Q: What does HSE06 give for a hafnium substitutional on aluminum in tetragonal AlPt3 (P4/mbm, No. 127) (on 1 of 8 sublattice sites)?
A: The substitutional energy is -1.37 eV.

Task: estimate the PBEsol result for the (010) facet of Mo2WGe6 (Immm, No. 71) (film thickness 4.1 Å).
Answer: E_vac − EF 4.53 eV

Q: What does HSE06 give for a zirconium substitutional on titanium (site 2 of 3) in Al2WTi3C2 (P3m1, No. 156) (on 1 of 12 sublattice sites)?
A: The average DOS within approximately ±0.4 eV of the Fermi level is 0.274 states/eV per atom.

Q: What does r2SCAN give for Sn substituting for Ga in V4NiGaC2 (P-6m2) (1 in 4)?
A: The average DOS within approximately ±0.4 eV of the Fermi level is 0.608 states/eV per atom.

Task: estimate the HSE06 result for Fe2MnScC (P4/mmm, No. 123).
Answer: computed bandgap 0.00 eV

Q: What does PBEsol give for the (010) facet of VNb2Ta3C6 (C2/m, No. 12) (film thickness 4.7 Å)?
A: The E_vac − EF is 4.15 eV.

Q: What does OFR2 give for an antimony substitutional on silicon in Ni2MoSi2 (P4/mbm, No. 127) (on 1 of 12 sublattice sites) (remark: doubtful: it includes the strain energy of another functional's geometry)?
A: The substitutional energy is 2.50 eV.

Task: estimate the r2SCAN result for the (110) facet of NiK2O2 (I4/mmm, No. 139) (film thickness 8.3 Å).
Answer: valence band maximum below the vacuum level 4.34 eV